Simulation summary

HSE06 hybrid DFT gives ZnCd$_2$HgS$_3$Se (space group Pm) a maximum zone-centre phonon frequency ω$_{max}$ of the modelled cell of 293.4 cm-1 and an E$_{mix}$ (ref. Cd$_3$HgS$_3$Se and Zn$_3$HgS$_3$Se, both Pm) of 9.651 meV/atom.
DFT (PBEsol) gives Fr$_2$NbSeI$_4$Cl (space group I4mm) a maximum zone-centre phonon frequency ω$_{max}$ of the modelled cell of 336.5 cm-1 and an E$_{mix}$ (ref. Fr$_2$NbSeCl$_5$ and Fr$_2$NbSeI$_5$, both I4mm) of 13.80 meV/atom.
EAM (force field) predicts that Pd$_3$Cu$_2$Ag (space group P$\bar{3}$m1) has a maximum zone-centre phonon frequency ω$_{max}$ of the modelled cell of 206.7 cm-1 and an E$_{mix}$ (ref. PdCu and PdAg, both Pm$\bar{3}$m) of 13.42 meV/atom.
rVV10 gives ZrVBr$_6$ (space group P$\bar{3}$1m) (at 4.5 GPa) a maximum zone-centre phonon frequency ω$_{max}$ of the modelled cell of 284.7 cm-1 and a largest on-site spin moment of 2.306 Bohr magnetons.
PET-OMat-S (machine-learned potential) gives TaVPd2 (space group P4mm) a maximum zone-centre phonon frequency ω$_{max}$ of the modelled cell of 247.4 cm-1 and an E$_{mix}$ (ref. TaPd and VPd, both P4/nmm) of 5.058 meV/atom.
MACE-MPA-0 (machine-learned potential) predicts that infinite-layer CaCuO$_2$ has a maximum zone-centre phonon frequency ω$_{max}$ of the modelled cell of 564.5 cm-1.
DFT (PBEsol) predicts that Ga$_2$InAsSb$_2$ (space group Imm2) has a maximum zone-centre phonon frequency ω$_{max}$ of the modelled cell of 226.1 cm-1.
PET-OMAD-S (machine-learned potential) predicts that LaRuSi (space group P4/nmm) has a maximum zone-centre phonon frequency ω$_{max}$ of the modelled cell of 342.8 cm-1.
PET-OMat-S (machine-learned potential) predicts that La2AlIn3Te6 (space group Cm) has a maximum zone-centre phonon frequency ω$_{max}$ of the modelled cell of 209.2 cm-1.
r2SCAN meta-GGA predicts that YCuTe$_2$ (space group Cm) has a maximum zone-centre phonon frequency ω$_{max}$ of the modelled cell of 183.9 cm-1.
r2SCAN meta-GGA predicts that CdSe (space group C2/m) has a maximum zone-centre phonon frequency ω$_{max}$ of the modelled cell of 165.1 cm-1.
HSE06 hybrid DFT predicts that Li$_3$Nb$_3$Fe$_2$OsSn$_3$ (space group Imm2) has a maximum zone-centre phonon frequency ω$_{max}$ of the modelled cell of 481.1 cm-1 and an E$_{mix}$ (ref. LiNbFeSn and LiNbOsSn, both F$\bar{4}$3m) of 7.460 meV/atom.
rVV10 predicts that WMoTe3Se (space group Cm) (remark: doubtful: it relaxed to a cell whose proportions differ from the given one's by over 8%) has a maximum zone-centre phonon frequency ω$_{max}$ of the modelled cell of 295.5 cm-1.
DFT-LDA predicts that As$_2$Se$_2$IBr (space group Pm) has a maximum zone-centre phonon frequency ω$_{max}$ of the modelled cell of 257.1 cm-1.
rVV10 predicts that SrH$_2$Se$_2$ (space group C2/m) has a maximum zone-centre phonon frequency ω$_{max}$ of the modelled cell of 2278 cm-1.
r2SCAN meta-GGA predicts that Ba2H2BrCl3 (space group Pm) has a maximum zone-centre phonon frequency ω$_{max}$ of the modelled cell of 4393 cm-1 and an E$_{mix}$ (ref. BaHBr$_2$ and BaHCl$_2$, both P2/m) of 7.182 meV/atom.
DFT (PBEsol) gives In$_5$Al$_2$GaN$_8$ (space group Cm) a maximum zone-centre phonon frequency ω$_{max}$ of the modelled cell of 697.4 cm-1 and an E$_{mix}$ (ref. In$_5$Al$_3$N$_8$ and In$_5$Ga$_3$N$_8$, both Cm) of 0.587 meV/atom.
DFT-LDA gives BiSbS$_2$O$_2$ (space group Cmcm) a maximum zone-centre phonon frequency ω$_{max}$ of the modelled cell of 522.7 cm-1.
PET-OMAD-S (machine-learned potential) predicts that WO3 (space group P4/nmm) (-3.6% biaxial strain in the (100) plane, other dimensions held) has a maximum zone-centre phonon frequency ω$_{max}$ of the modelled cell of 1129 cm-1, an energy relative to the unstrained structure of 48.55 meV/atom and an average in-plane normal stress (+ tensile, − compressive) of -17.47 GPa.
HSE06 hybrid DFT gives Mg2PbSe2S (space group C2/m) a maximum zone-centre phonon frequency ω$_{max}$ of the modelled cell of 311.9 cm-1 and an E$_{mix}$ (ref. Mg$_2$PbS$_3$ and Mg$_2$PbSe$_3$, both P$\bar{3}$m1) of 4.112 meV/atom.
DFT (PBEsol) predicts that Ga$_3$Sb$_2$As (space group P$\bar{1}$) has a maximum zone-centre phonon frequency ω$_{max}$ of the modelled cell of 248.5 cm-1 and an E$_{mix}$ (ref. GaSb and GaAs, both R$\bar{3}$m) of 7.213 meV/atom.
HSE06 hybrid DFT gives BaPbTi$_3$O$_8$ (space group Cm) a maximum zone-centre phonon frequency ω$_{max}$ of the modelled cell of 708.2 cm-1.
PET-OMat-S (machine-learned potential) gives NaSrZnAs (space group Imm2) a maximum zone-centre phonon frequency ω$_{max}$ of the modelled cell of 160.4 cm-1.
r2SCAN meta-GGA predicts that CsKAgSb (space group Ama2) has a maximum zone-centre phonon frequency ω$_{max}$ of the modelled cell of 187.9 cm-1.